Formula & Symmetry & System & Theory & Remark & Result \\
\hline
cluster of 4 Zn atoms on the bare RuAl(110) surface & - & adsorbed without reacting with the surface & DFT (PBEsol) & the same calculation in r2SCAN+rVV10 missed its lab check; a larger cell may hold a lower, longer shape & energy of the heaped or upright form less the flat-lying form 1.04 eV \\
AlN & - & complex of an Al monovacancy and a substitutional S impurity at the N site, charge 0, spin 1, about Cs symmetry, nucleus: N with 3 Al at 1.88 to 1.89 Å, with the most spin, mean of 2 alike & DD-PBE0 on HSE06 geometries & - & isotropic ¹⁴N hyperfine coupling a 14.8 MHz; axial ¹⁴N hyperfine coupling b (A∥ = a + 2b) 18.7 MHz; quadrupole coupling eQVzz/h of ¹⁴N 5.44 MHz; net spin on the atom (in its Voronoi cell) 0.822 electrons \\
formation of 2 H* from surface-bound H$_{2}$ on the (321) facet of Mo with 2.4 Cp rings per nm² already adsorbed & - & 1.67 nm² surface supercell & rev-vdW-DF2 & this method missed its lab check on clean surfaces' barriers; the layer has a lower arrangement that the search missed & activation barrier from the adsorbed reactant 0.05 eV; reverse activation barrier from the separately adsorbed products 1.06 eV; energy of the transition state relative to the gas-phase reactant -0.34 eV \\
4H-SiC & - & complex of a substitutional Sc impurity at the Si site and a substitutional O impurity at the C site, at the h site of C and the k site of Si, spin moment 1 μB in charge state 0 and 0 μB in charge state -1 & DFT (r2SCAN) & - & mass-weighted displacement ΔQ between the charge states (0/-1) 1.54 amu^½ Å; largest displacement of an atom between the charge states (0/-1) 0.24 Å \\
amorphous In-Ga-Zn oxide (In:Ga:Zn = 1:4:1) & - & Ga atom (with a share of the trapped electrons; neighbours O at 1.85, 1.87 and 1.97 Å; nearest metal Ga at 2.42 Å; 1.68 Å from the defect) at an O vacancy holding one H (charge -1; as H on metal; the missing O was bonded to 3 Ga; nearest metals Ga at 1.6 Å, Ga at 1.7 Å, Ga at 2.1 Å, Ga at 3.4 Å and Ga at 3.5 Å) & DFT (r2SCAN) & not checked against measurements; a learned potential made the glass; metals trap two of the electrons, and in HSE06 such forms are almost never as stable as charge +1; without the cell's charged background, about 0.2 eV higher per unit of positive charge; with the core hole its sign may differ & initial-state Ga 1s binding-energy shift (relative to its element's mean in the defect-free film) -0.31 eV; initial-state Ga 1s binding-energy shift (relative to the same atom without the defect) -0.19 eV \\
bare hexagonal La$_{2}$O$_{3}$(0001) & - & ordered monolayer of the thiol C8H18S (R-SH → RS* + H*, R = octyl, H* on a surface anion), areal density 4.99 nm⁻², 2-molecule supercell & rev-vdW-DF2 & includes a rearrangement of the surface & number of gauche bonds in the tails 0 per cell; mean number of bonds to the surface 3 per molecule; mean bond length from the molecule's S to the surface's La 3.08 Å \\
WSi$_{2}$ & I4/mmm & P trapped at a vacancy of Si, P coordinated by 5 W and 9 Si & DFT (r2SCAN) & not checked against measurements & binding energy of interstitial P to the vacancy (positive if they attract, without zero-point energy) 8.09 eV; binding energy of interstitial P to the vacancy (positive if they attract, with zero-point energy) 8.11 eV \\
antipolar orthorhombic (Pbca) HfO2 with La on 12.5% of the cation sites and compensating vacancies on 3.12% of the O sites, with the dopants clustered on neighbouring sites & - & Hf$_{28}$La$_{4}$O$_{62}$ supercell, zero stress & r²SCAN+rVV10 & - & mean Bader charge of La 2.14 e; mean Bader charge of Hf 2.72 e; mean Bader charge of O -1.36 e \\
amorphous In-Ga oxide (In:Ga = 1:1) & - & O atom (bonded to 2 In and 1 Ga; 3.55 Å from the defect) at an O vacancy holding two H (charge +2; as one H on metal and a hydroxyl; the missing O was bonded to 2 In and 2 Ga; nearest metals Ga at 2.0 Å, In at 2.3 Å, Ga at 2.3 Å, In at 3.0 Å and In at 3.3 Å) & DFT (r2SCAN) & such values missed their lab check; a learned potential made the glass & quadrupole coupling C_Q of ¹⁷O 6.28 MHz; field-gradient asymmetry η 0.19 \\
O-deficient site (V_O) with added N close to the a-SiO$_{2}$/a-InGaZnO$_{4}$ interface & - & 5.6 angstroms inside the SiO$_{2}$ (amorphous) from interface 1 & hybrid DFT (HSE06) & one site in one model; the passivant doesn't stay bonded at the defect; this method missed its lab check & isotropic N-14 hyperfine coupling of the atom with the most spin (charge state +4) 17.3 MHz \\
diamond cubic Si & Fd-3m & Bi on Si's site next to interstitial N, net spin 1 μB at charge +1 and 0 μB at charge 0 & HISS & from an extrapolated curve; such barriers missed their lab check, and real ones can be far lower & classical capture barrier from the configuration-coordinate curves (electron capture at charge +1) 0.10 eV; classical capture barrier from the configuration-coordinate curves (hole capture at charge 0) 0.03 eV \\
bare TiO$_{2}$(110) in the rutile structure & - & ordered monolayer of the sulfonic acid C6H6O3S (R-SO3H → RSO3* + H*, R = phenyl, H* on a surface anion), areal density 2.61 nm⁻², 1-molecule supercell & BEEF-vdW on rev-vdW-DF2 geometries & this kind of calculation missed its lab check; sensitive to the slab's thickness; such changes were mostly too negative & change in work function on coating (the step in the vacuum level, with no band bending) -1.10 eV \\